| Compound | Symmetry | System | Method | Result |
|---|---|---|---|---|
| Ti<sub>9</sub>B<sub>2</sub>N<sub>8</sub> | R-3m | - | r²SCAN | formation energy -1.80 eV/atom |
| Sc2O3 | Pna21 | (010) surface | r²SCAN | surface energy 1.55 J/m2 |